DFT results

crystal	symmetry	case	theory	work function Φ [eV]
Fe8Sn(001) slab	I4/mmm, No. 139	7.1-Å-thick slab	DFT-r2SCAN	4.72
SrPdIn(10-10) slab	P-62m, No. 189	6.5-Å-thick slab	DFT-HSE06	2.57